[PBEsol] Co3NiCu2 (P-6m2): average DOS within approximately ±0.2 eV of the Fermi level = 0.938 states/eV per atom, spin polarization ratio near the Fermi energy = -54.79 %, shear modulus (VRH average) = 79.47 GPa, aggregate Young's modulus Y (VRH) = 211.9 GPa, elastic constant C11 = 338.4 GPa, elastic constant C12 = 194.6 GPa
[LDA] kieserite-type H2MnSeO5, neutral antisite Mn on the Se sublattice, 36-atom simulation cell, with respect to the elemental phases (remark: not the ground state; doubtful: it includes the strain energy of another functional's geometry): ΔE_f = -3.78 eV
[PBEsol] Ir5CuAl4 (P4/mmm): volume per atom = 13.2 Å^3/atom
[LDA] ordered AlP0.25As0.25Sb0.5 (11-20) surface (P3m1), film thickness 8.3 Å: ionization potential (IP) = 5.32 eV